Computed values

Q: What does B3LYP-D4/C-PCM with no outer waters give for the [Pd(C2H4NO2)2] species in an aqueous medium (square planar, singlet, ligand bound by 2 amine N and 2 carboxyl O; ligand, in any protonation state: glycinate)?
A: The d(N–H) of the most positively charged hydrogen is 1.024 angstrom, the vibrational zero-point energy is 373.5 kJ mol⁻¹ and the Pd coordination number is 4.